Q: What does rev-vdW-DF2 give for an ordered monolayer of the alkene C14H28 (C-H* + R-CH=CH2 → C-CH2CH2R*, R = dodecyl) on diamond(111):H at full coverage (one H per topmost C atom) (grafting density 5.21 molecules/nm², 2 per simulation cell) (remark: not checked against measurements)?
A: The average reaction energy per adsorbate (uncoated surface and gas as reference, negative = favourable) is -1.29 eV and the monolayer formation energy per unit area from the uncoated surface and the gas (negative if favourable) is -6.8 eV/nm².

Q: What does optB88-vdW on rev-vdW-DF2 geometries give for an ordered monolayer of the carboxylic acid C12H22O2 (R-COOH → RCOO* + ½ H2, R = undec-10-enyl) on bare Ir(111) substrate (grafting density 5.24 molecules/nm², 1 per simulation cell) (remark: not checked against measurements; a thicker slab probably binds a little more strongly)?
A: The average reaction energy per adsorbate (uncoated surface and gas as reference, negative = favourable) is -1.98 eV.

Task: estimate the optB88-vdW on rev-vdW-DF2 geometries result for an ordered monolayer of the sulfonic acid C6H6O3S (R-SO3H → RSO3* + ½ H2, R = phenyl) on bare Mo(110) substrate (grafting density 4.09 molecules/nm², 2 per simulation cell) (remark: not checked against measurements).
Answer: average reaction energy per adsorbate (uncoated surface and gas as reference, negative = favourable) -3.10 eV

Q: What does rev-vdW-DF2 give for an ordered monolayer of the thiol C11H22S (R-SH → RS* + H*, R = undec-10-enyl, H* on a surface anion) on clean GaN(10-10) (grafting density 2.43 molecules/nm², 2 per simulation cell) (remark: not checked against measurements)?
A: The average reaction energy per adsorbate (uncoated surface and gas as reference, negative = favourable) is -3.45 eV and the monolayer formation energy per unit area from the uncoated surface and the gas (negative if favourable) is -8.4 eV/nm².

Task: estimate the optB88-vdW on rev-vdW-DF2 geometries result for an ordered monolayer of the amine C8H19N (R-NH2 → RNH2*, R = octyl) on clean AlN(10-10) (grafting density 4.32 molecules/nm², 2 per simulation cell) (remark: not checked against measurements; protons moved, so the layer isn't quite the equation's product).
Answer: average reaction energy per adsorbate (uncoated surface and gas as reference, negative = favourable) -3.34 eV

Q: What does BEEF-vdW on rev-vdW-DF2 geometries give for an ordered monolayer of the carboxylic acid C13H26O2 (R-COOH → RCOO* + ½ H2, R = dodecyl) on bare Cu(110) substrate (grafting density 4.46 molecules/nm², 2 per simulation cell) (remark: not checked against measurements; a thicker slab binds a little more weakly)?
A: The average reaction energy per adsorbate (uncoated surface and gas as reference, negative = favourable) is -1.70 eV.

Q: What does r2SCAN+rVV10 on rev-vdW-DF2 geometries give for an ordered monolayer of the sulfonic acid C10H5F17O3S (R-SO3H → RSO3* + ½ H2, R = 1H,1H,2H,2H-perfluorodecyl) on bare Au(111) (2.29 molecules per nm², 1 per cell) (remark: not checked against measurements; without the herringbone reconstruction)?
A: The average reaction energy per adsorbate (uncoated surface and gas as reference, negative = favourable) is -0.94 eV and the bare-substrate work function is 5.28 eV.

Task: estimate the r2SCAN+rVV10 on rev-vdW-DF2 geometries result for an ordered monolayer of the phosphonic acid C18H39O3P (R-PO(OH)2 → RPO3* + H2, R = octadecyl) on bare Ag(111) (3.47 molecules per nm², 1 per cell) (remark: not checked against measurements).
Answer: average reaction energy per adsorbate (uncoated surface and gas as reference, negative = favourable) -1.60 eV and bare-substrate work function 4.51 eV

Task: estimate the optB88-vdW on rev-vdW-DF2 geometries result for an ordered monolayer of the phosphonic acid C18H39O3P (R-PO(OH)2 → RPO3H* + ½ H2, R = octadecyl) on bare Pt(111) substrate (grafting density 3.75 molecules/nm², 1 per simulation cell) (remark: not checked against measurements).
Answer: average reaction energy per adsorbate (uncoated surface and gas as reference, negative = favourable) -3.05 eV

Q: What does BEEF-vdW on rev-vdW-DF2 geometries give for an ordered monolayer of the carboxylic acid C19H38O2 (R-COOH → RCOO* + H*, R = octadecyl, H* on a surface anion) on bare α-Al2O3(1-102) (2.74 molecules per nm², 2 per cell) (remark: not checked against measurements)?
A: The average reaction energy per adsorbate (uncoated surface and gas as reference, negative = favourable) is -3.63 eV.

Task: estimate the r2SCAN+rVV10 on rev-vdW-DF2 geometries result for an ordered monolayer of the phosphonic acid C10H6F17O3P (R-PO(OH)2 → RPO3* + H2, R = 1H,1H,2H,2H-perfluorodecyl) on bare Ta(110) substrate (grafting density 3.26 molecules/nm², 1 per simulation cell) (remark: not checked against measurements).
Answer: average reaction energy per adsorbate (uncoated surface and gas as reference, negative = favourable) -5.35 eV and bare-substrate work function 4.99 eV

Q: What does optB88-vdW on rev-vdW-DF2 geometries give for an ordered monolayer of the phosphonic acid C12H27O3P (R-PO(OH)2 → RPO3H* + ½ H2, R = dodecyl) on clean ZrN(100) (grafting density 3.18 molecules/nm², 1 per simulation cell) (remark: not checked against measurements)?
A: The average reaction energy per adsorbate (uncoated surface and gas as reference, negative = favourable) is -5.38 eV.

Task: estimate the r2SCAN+rVV10 on rev-vdW-DF2 geometries result for an ordered monolayer of the carboxylic acid C9H18O2 (R-COOH → RCOO* + ½ H2, R = octyl) on bare Re(0001) substrate (grafting density 3.81 molecules/nm², 1 per simulation cell) (remark: not checked against measurements).
Answer: average reaction energy per adsorbate (uncoated surface and gas as reference, negative = favourable) -2.21 eV and bare-substrate work function 5.18 eV

Task: estimate the r2SCAN+rVV10 on rev-vdW-DF2 geometries result for an ordered monolayer of the phosphonic acid C18H39O3P (R-PO(OH)2 → RPO3* + H2, R = octadecyl) on bare Al(111) substrate (grafting density 4.15 molecules/nm², 2 per simulation cell) (remark: not checked against measurements; a thicker slab binds a little more weakly).
Answer: average reaction energy per adsorbate (uncoated surface and gas as reference, negative = favourable) -4.80 eV

Task: estimate the r2SCAN+rVV10 on rev-vdW-DF2 geometries result for an ordered monolayer of the silanetriol C6H8O3Si (O-H* + R-Si(OH)3 → O-Si(OH)2R* + H2O, R = phenyl) on 4H-SiC(0001), with one OH on each top Si atom (grafting density 4.88 molecules/nm², 2 per simulation cell) (remark: not checked against measurements; on the hexagonally stacked one of this polytype's two terraces; the silanes aren't cross-linked).
Answer: average reaction energy per adsorbate (uncoated surface and gas as reference, negative = favourable) 0.24 eV

Task: estimate the r2SCAN+rVV10 on rev-vdW-DF2 geometries result for an ordered monolayer of the alkyne C8H6 (Si-H* + R-C≡CH → Si-CH=CHR*, R = phenyl) on Si(110), with one H on each top Si atom (3.19 molecules per nm², 2 per cell) (remark: not checked against measurements).
Answer: average reaction energy per adsorbate (uncoated surface and gas as reference, negative = favourable) -2.50 eV

Task: estimate the r2SCAN+rVV10 on rev-vdW-DF2 geometries result for an ordered monolayer of the carboxylic acid C19H38O2 (R-COOH → RCOO* + ½ H2, R = octadecyl) on bare Ru(0001) substrate (grafting density 4.54 molecules/nm², 2 per simulation cell) (remark: not checked against measurements).
Answer: average reaction energy per adsorbate (uncoated surface and gas as reference, negative = favourable) -2.94 eV and bare-substrate work function 5.16 eV

Task: estimate the rev-vdW-DF2 result for an ordered monolayer of the carboxylic acid C19H38O2 (R-COOH → RCOO* + H*, R = octadecyl, H* on a surface anion) on clean h-La2O3(0001) surface (grafting density 3.74 molecules/nm², 2 per simulation cell) (remark: not checked against measurements; includes a rearrangement of the surface).
Answer: average reaction energy per adsorbate (uncoated surface and gas as reference, negative = favourable) -3.39 eV and monolayer formation energy per unit area from the uncoated surface and the gas (negative if favourable) -12.7 eV/nm²

Task: estimate the r2SCAN+rVV10 on rev-vdW-DF2 geometries result for an ordered monolayer of the thiol C7H8S (R-SH → RS* + H*, R = benzyl, H* on a surface anion) on bare rutile SnO2(110) (grafting density 4.66 molecules/nm², 2 per simulation cell) (remark: not checked against measurements; sensitive to the slab's thickness).
Answer: average reaction energy per adsorbate (uncoated surface and gas as reference, negative = favourable) -1.82 eV

Q: What does rev-vdW-DF2 give for an ordered monolayer of the thiol C10H5F17S (R-SH → RS* + H*, R = 1H,1H,2H,2H-perfluorodecyl, H* on a surface anion) on bare β-Ga2O3(010) (1.46 molecules per nm², 1 per cell) (remark: not checked against measurements; the uncoated surface has a lower, rebuilt form)?
A: The average reaction energy per adsorbate (uncoated surface and gas as reference, negative = favourable) is -3.50 eV and the monolayer formation energy per unit area from the uncoated surface and the gas (negative if favourable) is -5.1 eV/nm².

Q: What does rev-vdW-DF2 give for an ordered monolayer of the carboxylic acid C7HF5O2 (R-COOH → RCOO* + H*, R = pentafluorophenyl, H* on a surface anion) on bare (-111)-oriented monoclinic ZrO2 surface (grafting density 2.25 molecules/nm², 1 per simulation cell) (remark: not checked against measurements)?
A: The average reaction energy per adsorbate (uncoated surface and gas as reference, negative = favourable) is -2.67 eV and the monolayer formation energy per unit area from the uncoated surface and the gas (negative if favourable) is -6.0 eV/nm².

Task: estimate the r2SCAN+rVV10 on rev-vdW-DF2 geometries result for an ordered monolayer of the thiol C12H26S (R-SH → RS* + ½ H2, R = dodecyl) on clean TiC(100) (grafting density 4.29 molecules/nm², 2 per simulation cell) (remark: not checked against measurements).
Answer: average reaction energy per adsorbate (uncoated surface and gas as reference, negative = favourable) -1.68 eV and bare-substrate work function 4.55 eV

Q: What does optB88-vdW on rev-vdW-DF2 geometries give for an ordered monolayer of the carboxylic acid C13H23F3O2 (R-COOH → RCOO* + ½ H2, R = 12,12,12-trifluorododecyl) on bare Rh(111) substrate (grafting density 4.02 molecules/nm², 1 per simulation cell) (remark: not checked against measurements)?
A: The average reaction energy per adsorbate (uncoated surface and gas as reference, negative = favourable) is -2.39 eV.

Task: estimate the optB88-vdW on rev-vdW-DF2 geometries result for an ordered monolayer of the sulfonic acid C10H5F17O3S (R-SO3H → RSO3* + ½ H2, R = 1H,1H,2H,2H-perfluorodecyl) on clean RuAl(110) (grafting density 2.28 molecules/nm², 2 per simulation cell) (remark: not checked against measurements; r2SCAN+rVV10's magnetism here may be an artefact).
Answer: average reaction energy per adsorbate (uncoated surface and gas as reference, negative = favourable) -2.76 eV